Simulation summary

HSE06 predicts that the Fe_Ga defect in GaN (charge 0, spin 5/2, about C3v symmetry, nucleus: Ga with 4 N at 1.95 to 1.96 Å, 5.19 Å from the atom with the most spin) has a nuclear quadrupole coupling constant (NQCC) of gallium-69 of 2.63 MHz, a nuclear quadrupole coupling asymmetry η of 0.00 and a spin density integrated over the atom's Voronoi cell of 0.000 electrons.
HSE06 gives a nearest-neighbor Si_Ga–V_Zn pair in monoclinic InGaZnO4 in No. 10 (Ga and Zn ordered in rows, charge 0, spin 1/2, about C1 symmetry, nucleus: Ga with 4 O at 1.83 to 1.88 Å, 2.45 Å from the atom with the most spin) (remark: this charge is never the stable one) a nuclear quadrupole coupling constant (NQCC) of gallium-69 of -17.9 MHz, a nuclear quadrupole coupling asymmetry η of 0.55, a spin density integrated over the atom's Voronoi cell of -0.005 electrons, a net s-electron spin within the atom's projector augmented-wave sphere of -0.003 electrons, a Np↑ − Np↓ in the atom's PAW sphere of -0.005 electrons and a d contribution to the site's PAW-sphere spin magnetisation of 0.002 electrons.
r²SCAN on HSE06 geometries predicts that Cu on Ga's site in β-Ga2O3 in C2/m (charge -1, spin 1/2, on the Ga site with 6 O at a mean 2.00 Å, about C1 symmetry, nucleus: Ga with 4 O at 1.82 to 1.88 Å, 3.32 Å from the atom with the most spin, mean of 2 alike) has a nuclear quadrupole coupling constant (NQCC) of gallium-69 of 16.4 MHz and a spin density integrated over the atom's Voronoi cell of 0.004 electrons.